Sn₃Co₂La₉ (P-3m1, no. 164) was studied in HSEsol, where its DOS near EF (about ±0.4 eV) equals 0.685 states/eV per atom.
Within r²SCAN, NbAsO5 (P4/n) is found to have a V/N of 12.6 Å³/atom.
Within HSE, the (110) surface of Hg2SeTe (Pmn21) (8.0 Å film) is found to have a computed band gap of 1.88 eV.
Within r²SCAN, La2Au3 (I4/mmm) is found to have a DOS near EF (about ±0.4 eV) of 0.593 states/eV per atom.
Nb₃TaAsP₃ (Cm, no. 8) was studied in GGA-PBEsol, where its DOS near EF (about ±0.4 eV) equals 0.238 states/eV per atom.
Within HSE, an O substitutional on N (site 1 of 4) in Al₄GaBN₆ (P3, no. 143) (substituted fraction x = 1/18) is found to have a computed largest gap near EF of 3.761 eV, a computed highest occupied to lowest unoccupied eigenvalue gap of 1.063 eV, a total spin moment ms of the cell of 1 Bohr magnetons and a maximum spin magnetic moment on a single atom of 0.221 Bohr magnetons.
Within r²SCAN+SOC, NbTa₄C₄ (I4/m, no. 87) is found to have a DOS near EF (about ±0.2 eV) of 0.325 states/eV per atom.
Within HSE, the (110) surface of RuNi4Al5 (C2/m) (7.7 Å film) (remark: doubtful: it includes the strain energy of another functional's geometry) is found to have an E_surf of 2.01 J/m2.
Within HSE, the (101) Ir₃Ti₂Ca surface (P4/mmm, no. 123) (8.7 Å thick layer) is found to have a DOS near EF (about ±0.2 eV) of 0.361 states/eV per atom.
the (0001) Zn₂Pt₃Ti₂ surface (R-3m, no. 166) (13.2 Å thick layer) was studied in HSE, where its E_vac − EF equals 4.42 eV.
Within GGA-PBEsol, a Nb substitutional on vanadium in a sheet of VSe₅ (substituted fraction x = 1/6) is found to have a DOS spin polarization near EF of 31.18 %, a total spin moment ms of the cell of 4.234 Bohr magnetons and a maximum spin magnetic moment on a single atom of 0.970 Bohr magnetons.
A neutral H interstitial in Zr6AuBi2 (P31m) (27-atom cell) was studied in LDA (VWN), where its DOS near EF (about ±0.4 eV) equals 0.730 states/eV per atom.
Within GW (G0W0@r²SCAN), the (010) Al₂GaB₂N₅ surface (Imm2, no. 44) (21.4 Å thick layer) is found to have a computed band gap of 3.51 eV.
the (10-11) Sn₂Se₃ surface (R-3c, no. 167) (8.7 Å thick layer) was studied in r²SCAN, where its E_surf equals 0.27 J/m2.
Cd substituting for Ga (site 1 of 2) in AgAuGa2Se4 (I-4) (1 in 10) was studied in r²SCAN, where its ΔE_sub equals 0.67 eV.
the (100) CdLiPSe₄ surface (I-4, no. 82) (6.2 Å thick layer) was studied in r²SCAN, where its ionization potential equals 6.24 eV.
O substituting for N (site 1 of 9) in BiN9 (P-1) (1 in 36) was studied in MACE-MPA-0+D3(BJ) (machine-learned potential), where its ΔE_sub equals -1.44 eV.
An Ir substitutional on Si in cubic CaSiO₃ perovskite (substituted fraction x = 1/7) was studied in BLYP, where its total spin moment ms of the cell equals 1 Bohr magnetons and its maximum spin magnetic moment on a single atom equals 0.510 Bohr magnetons.
the (10-10) CoIr surface (P-3m1, no. 164) (9.2 Å thick layer) was studied in r²SCAN, where its magnetization M equals 1.14 μB per atom.
A neutral Pd-site vacancy in Pd₂Ca₆Ge (P31m, no. 157) (vs. pure elements, 27 atoms/cell) was studied in GGA-PBEsol, where its defect formation enthalpy ΔHf equals 1.29 eV.
Within HISS, a two-dimensional crystal of AsS₂ (C2, no. 5) (layer count 3) is found to have an ionization potential of 6.56 eV.
the (100) LiNaTe surface (P4/nmm, no. 129) (13.4 Å thick layer) was studied in sX-LDA, where its computed min. direct gap equals 2.302 eV.
The (100) surface of BaPd2P4 (I4/mmm) (3.4 Å film) was studied in rVV10, where its E_vac − EF equals 4.76 eV.
the (110) LaSb surface (P4/mmm, no. 123) (11.7 Å thick layer) was studied in GGA-PBEsol (remark: doubtful), where its DOS near EF (about ±0.2 eV) equals 0.522 states/eV per atom.
Within r²SCAN, Sn₂Ga₃CoSc₃ (P-62m, no. 189) is found to have an a of 6.976 angstrom, a unit-cell parameter c of 4.045 angstrom, a crystal density of 6.237 g cm⁻³, a ⟨dNN⟩ of 2.615 angstrom and a shortest interatomic distance of 2.548 angstrom.
The (010) surface of Ta3O7F (Cmmm) (5.3 Å film) was studied in r²SCAN+D3(BJ), where its electron affinity (EA) equals 3.25 eV.
Within r²SCAN, a S substitutional on N (next to 2 Al and 2 Ga) in AlGa₂YN₄ (Pmm2, no. 25) (with 12.5% sulfur) is found to have a computed largest gap near EF of 1.582 eV and a computed highest occupied to lowest unoccupied eigenvalue gap of 0.000 eV.
A (101)-cut slab of Ti₅Sb₃ (~7 Å thick) was studied in mBEEF, where its DOS near EF (about ±0.2 eV) equals 0.950 states/eV per atom.
AlRh₂Mn (Fm-3m, no. 225) was studied in LDA, where its magnetization M equals 1.01 μB per atom.
CuPd₃Pt₂ (P4/mmm, no. 123) was studied in r²SCAN, where its elastic stiffness coefficient c33 equals 238.5 GPa, its elastic stiffness coefficient c44 equals 79.58 GPa, its Poisson's ratio (Hill) equals 0.373, its speed of sound (longitudinal, polycrystalline) equals 4.396 km s⁻¹, its isotropic aggregate VS equals 1.977 km s⁻¹ and its θD from the mean sound velocity equals 272.6 K.
A neutral Se vacancy (site 3 of 5) in ZrPt3Se5Te3 (P3m1) (36-atom cell, from the pure elements) was studied in PET-OMAD-S (machine-learned potential) (remark: doubtful: it includes the strain energy of another functional's geometry), where its defect formation enthalpy ΔHf equals 2.06 eV.
Pb7SSe4Te2 (Fmm2) was studied in PBE0-1/3, where its computed largest gap near EF equals 1.730 eV and its computed highest occupied to lowest unoccupied eigenvalue gap equals 1.730 eV.